DFT results

a short-circuited Co(0001)/wurtzite Al0.86Sc0.14N(0001)/Co(0001) capacitor (8 cation planes thick, ordered alloy with zigzag chains of the rarer cation, hcp Co strained to fit the film, abrupt single-domain model) was studied in r2SCAN+rVV10 (remark: not checked against measurements), where its lower principal strain of the electrode to fit the film (positive if tensile) equals -2.0 % and its higher principal strain of the electrode to fit the film (positive if tensile) equals -1.7 %.